First-principles data

According to r2SCAN, an O atom (bonded to 4 Zn; 3.24 Å from the defect) at interstitial H (charge -1; as a hydroxyl; nearest metals Zn at 2.4 Å, Zn at 2.5 Å, Zn at 2.7 Å, Zn at 2.8 Å and Zn at 2.8 Å) in amorphous In-Zn oxide (In:Zn = 1:5) (remark: such values missed their lab check; a learned potential made the glass; it may ionize in a larger cell; metals trap two of the electrons, and in HSE06 such forms are almost never as stable as charge +1) has a ¹⁷O quadrupolar coupling constant C_Q of 4.22 MHz and an electric field gradient asymmetry parameter of 0.20. At the HSE06 on r2SCAN geometries level, an O atom (bonded to 1 In and 2 Ga; 2.87 Å from the defect) at an O vacancy holding two H (charge +2; as one H on metal and a hydroxyl; the missing O was bonded to 1 In, 2 Ga and 1 Zn; nearest metals Ga at 1.8 Å, Ga at 2.3 Å, In at 2.4 Å, Zn at 2.8 Å and Ga at 3.4 Å) in amorphous In-Ga-Zn oxide (In:Ga:Zn = 2:3:1) (remark: such values missed their lab check; a learned potential made the glass) shows a ¹⁷O quadrupolar coupling constant C_Q of 6.31 MHz. According to LAK on r2SCAN geometries, an O atom (bonded to 4 In; 3.97 Å from the defect) at interstitial H (charge -1; as H on metal; nearest metals In at 1.9 Å, In at 2.0 Å, Zn at 2.7 Å, In at 3.2 Å and In at 3.4 Å) in amorphous In-Zn-O with In:Zn = 5:1 (remark: such values missed their lab check; a learned potential made the glass; usually not the lowest form at this charge; the sign means little, as η is near 1) has a ¹⁷O quadrupolar coupling constant C_Q of -1.87 MHz. According to LAK on r2SCAN geometries, an O atom (bonded to 2 Ga and 1 Zn at 1.85 to 1.99 Å) in amorphous Ga-Zn oxide (Ga:Zn = 1:1) (defect-free, quenched sample 5) (remark: such values missed their lab check; a learned potential made the glass) has a ¹⁷O quadrupolar coupling constant C_Q of 4.71 MHz. At the HSE06 on r2SCAN geometries level, an O atom (bonded to 1 In, 1 Ga and 1 Zn; to 2 In, 1 Ga and 1 Zn without the defect; 3.48 Å from the defect) at interstitial H (charge -1; as a hydroxyl; nearest metals Ga at 2.4 Å, Ga at 2.5 Å, In at 2.6 Å, In at 2.9 Å and Ga at 3.3 Å) in amorphous phase of In-Ga-Zn-O with 3:2:1 cation stoichiometry (remark: such values missed their lab check; a learned potential made the glass; metals trap two of the electrons, and in HSE06 such forms are almost never as stable as charge +1) shows a ¹⁷O quadrupolar coupling constant C_Q of 4.15 MHz. At the LAK on r2SCAN geometries level, an O atom (bonded to 3 Ga; 3.82 Å from the defect) at an O vacancy (charge 0; the missing O was bonded to 4 Ga; nearest metals Ga at 1.2 Å, Ga at 1.7 Å, Ga at 2.2 Å, Ga at 2.5 Å and Ga at 3.5 Å) in amorphous Ga₂O₃ (a-Ga₂O₃) (remark: such values missed their lab check; a learned potential made the glass) shows a ¹⁷O quadrupolar coupling constant C_Q of 4.59 MHz. According to r2SCAN, an O atom (bonded to 1 In and 2 Ga; 2.82 Å from the defect) at interstitial H (charge +1; as a hydroxyl; nearest metals Ga at 2.3 Å, Ga at 2.4 Å, Ga at 2.7 Å, Ga at 2.8 Å and In at 2.9 Å) in amorphous In-Ga-O with In:Ga = 1:1 (remark: such values missed their lab check; a learned potential made the glass) has a ¹⁷O quadrupolar coupling constant C_Q of 3.98 MHz and an electric field gradient asymmetry parameter of 0.43. At the LAK on r2SCAN geometries level, an O atom (bonded to 4 In; 3.54 Å from the defect) at interstitial H (charge -1; as a hydroxyl; nearest metals In at 2.8 Å, In at 2.8 Å, In at 3.0 Å, In at 3.0 Å and In at 3.2 Å) in amorphous In-Ga oxide (In:Ga = 2:1) (remark: such values missed their lab check; a learned potential made the glass; metals trap two of the electrons, and in HSE06 such forms are almost never as stable as charge +1; includes a lasting rearrangement of the glass) shows a ¹⁷O quadrupolar coupling constant C_Q of 1.82 MHz. According to LAK on r2SCAN geometries, an O atom (bonded to 3 In and 1 Zn at 1.99 to 2.21 Å) (the higher in coupling of 2 such) in amorphous phase of In-Ga-Zn-O with 2:1:3 cation stoichiometry (no defects, quench #5) (remark: such values missed their lab check; a learned potential made the glass) has a ¹⁷O quadrupolar coupling constant C_Q of 0.79 MHz. At the r2SCAN with semicore states level, an O atom (bonded to 1 In and 2 Ga at 1.86 to 2.17 Å) in amorphous In-Ga-O with In:Ga = 1:5 (no defects, quench #8) (remark: such values missed their lab check; a learned potential made the glass) shows a ¹⁷O quadrupolar coupling constant C_Q of 4.41 MHz. At the r2SCAN level, an O atom (bonded to 4 Zn; 2.85 Å from the defect) at an O vacancy with one H 2.5 Å away (charge -1; as H on metal; the missing O was bonded to 1 In and 3 Zn; the metals nearest to the vacant site are In at 1.6 Å, Zn at 1.8 Å, Zn at 1.8 Å, Zn at 2.1 Å and In at 3.4 Å) in amorphous In-Zn-O with In:Zn = 1:2 (remark: such values missed their lab check; a learned potential made the glass; it may ionize in a larger cell; metals trap two of the electrons, and in HSE06 such forms are almost never as stable as charge +1; the sign means little, as η is near 1) shows a ¹⁷O quadrupolar coupling constant C_Q of 1.18 MHz and an electric field gradient asymmetry parameter of 0.94. According to LAK on r2SCAN geometries, an O atom (bonded to 1 In, 1 Ga and 1 Zn at 1.81 to 2.10 Å) in amorphous phase of In-Ga-Zn-O with 1:2:1 cation stoichiometry (no defects, quench #8) (remark: such values missed their lab check; a learned potential made the glass; the sign means little, as η is near 1) has a ¹⁷O quadrupolar coupling constant C_Q of -2.94 MHz. According to LAK on r2SCAN geometries, an O atom (bonded to 4 Zn at 1.91 to 2.02 Å) in amorphous In-Zn-O with In:Zn = 1:3 (no defects, quench #5) (remark: such values missed their lab check; a learned potential made the glass) has a ¹⁷O quadrupolar coupling constant C_Q of -1.65 MHz. According to LAK on r2SCAN geometries, an O atom (bonded to 1 In, 1 Ga and 1 Zn at 1.81 to 2.10 Å) in amorphous phase of In-Ga-Zn-O with 2:1:1 cation stoichiometry (no defects, quench #8) (remark: such values missed their lab check; a learned potential made the glass) has a ¹⁷O quadrupolar coupling constant C_Q of 4.80 MHz. According to LAK on r2SCAN geometries, an O atom (bonded to 5 In; 3.20 Å from the defect) at an O vacancy (charge +2; the missing O was bonded to 3 In and 2 Zn; nearest metals In at 2.3 Å, Zn at 2.5 Å, In at 2.5 Å, Zn at 2.5 Å and In at 2.6 Å) in amorphous phase of In-Ga-Zn-O with 4:1:1 cation stoichiometry (remark: such values missed their lab check; a learned potential made the glass; includes a lasting rearrangement of the glass) has a ¹⁷O quadrupolar coupling constant C_Q of 2.46 MHz. At the r2SCAN with semicore states level, an O atom (bonded to 4 In at 2.12 to 2.45 Å) in amorphous In₂O₃ (a-In₂O₃) (no defects, quench #5) (remark: such values missed their lab check; a learned potential made the glass) shows a ¹⁷O quadrupolar coupling constant C_Q of -3.05 MHz. At the LAK on r2SCAN geometries level, an O atom (bonded to 1 Ga and 3 Zn; 3.84 Å from the defect) at interstitial H (charge +1; as a hydroxyl; nearest metals Zn at 2.4 Å, Ga at 2.5 Å, Zn at 2.6 Å, Zn at 2.6 Å and Zn at 2.8 Å) in amorphous Ga-Zn-O with Ga:Zn = 1:5 (remark: such values missed their lab check; a learned potential made the glass; includes a lasting rearrangement of the glass) shows a ¹⁷O quadrupolar coupling constant C_Q of 3.71 MHz. According to LAK on r2SCAN geometries, an O atom (bonded to 3 In; 3.67 Å from the defect) at an O vacancy holding one H (charge -1; as H on metal; the missing O was bonded to 3 In and 1 Ga; nearest metals Ga at 1.7 Å, In at 1.9 Å, In at 2.4 Å, In at 2.5 Å and In at 3.6 Å) in amorphous In-Ga oxide (In:Ga = 3:1) (remark: such values missed their lab check; a learned potential made the glass; it may ionize in a larger cell; metals trap two of the electrons, and in HSE06 such forms are almost never as stable as charge +1) has a ¹⁷O quadrupolar coupling constant C_Q of 3.92 MHz. At the LAK on r2SCAN geometries level, an O atom (bonded to 1 In and 2 Ga; 3.09 Å from the defect) at an O vacancy holding one H (charge +1; as H on metal; the missing O was bonded to 2 Ga and 1 Zn; nearest metals Ga at 1.7 Å, Zn at 2.1 Å, Ga at 2.8 Å, Zn at 2.9 Å and In at 3.4 Å) in amorphous phase of In-Ga-Zn-O with 2:1:2 cation stoichiometry (remark: such values missed their lab check; a learned potential made the glass; includes a lasting rearrangement of the glass) shows a ¹⁷O quadrupolar coupling constant C_Q of 5.04 MHz. According to r2SCAN, an O atom (bonded to 3 Ga; 2.63 Å from the defect) at interstitial H (charge -1; as H on metal; nearest metals Zn at 1.6 Å, Ga at 1.8 Å, Ga at 2.4 Å, Ga at 2.8 Å and Ga at 2.9 Å) in amorphous phase of In-Ga-Zn-O with 1:4:1 cation stoichiometry (remark: such values missed their lab check; a learned potential made the glass; usually not the lowest form at this charge; includes a lasting rearrangement of the glass) has a ¹⁷O quadrupolar coupling constant C_Q of 6.42 MHz and an electric field gradient asymmetry parameter of 0.43. According to LAK on r2SCAN geometries, an O atom (bonded to 2 In, 1 Ga and 1 Zn; 2.57 Å from the defect) at an O vacancy with one H 2.7 Å away (charge -1; as H on metal; the missing O was bonded to 1 In and 2 Zn; the metals nearest to the vacant site are Zn at 1.2 Å, Zn at 1.8 Å, In at 2.3 Å, Ga at 2.9 Å and Ga at 2.9 Å) in amorphous InGaZnO4 (remark: such values missed their lab check; a learned potential made the glass; metals trap two of the electrons, and in HSE06 such forms are almost never as stable as charge +1) has a ¹⁷O quadrupolar coupling constant C_Q of -2.42 MHz. At the LAK on r2SCAN geometries level, an O atom (bonded to 4 In; 2.97 Å from the defect) at an O vacancy holding one H (charge +1; as H on metal; the missing O was bonded to 4 In; nearest metals In at 2.1 Å, In at 2.1 Å, In at 2.5 Å, In at 2.9 Å and Zn at 3.7 Å) in amorphous phase of In-Ga-Zn-O with 10:1:1 cation stoichiometry (remark: such values missed their lab check; a learned potential made the glass) shows a ¹⁷O quadrupolar coupling constant C_Q of 2.52 MHz. At the LAK on r2SCAN geometries level, an O atom (bonded to 2 In and 2 Ga; 3.51 Å from the defect) at an O vacancy (charge +2; the missing O was bonded to 3 In and 1 Ga; nearest metals In at 2.3 Å, In at 2.3 Å, Ga at 2.5 Å, In at 2.9 Å and Ga at 3.6 Å) in amorphous In-Ga-O with In:Ga = 1:2 (remark: such values missed their lab check; a learned potential made the glass; includes a lasting rearrangement of the glass) shows a ¹⁷O quadrupolar coupling constant C_Q of 4.62 MHz. According to HSE06 on r2SCAN geometries, an O atom (bonded to 4 In; 2.78 Å from the defect) (the lower in coupling of 2 such) at an O vacancy (charge 0; the missing O was bonded to 4 In; nearest metals In at 1.8 Å, In at 1.9 Å, In at 1.9 Å, In at 3.6 Å and In at 3.7 Å) in amorphous phase of In-Ga-Zn-O with 5:1:3 cation stoichiometry (remark: such values missed their lab check; a learned potential made the glass) has a ¹⁷O quadrupolar coupling constant C_Q of -2.78 MHz.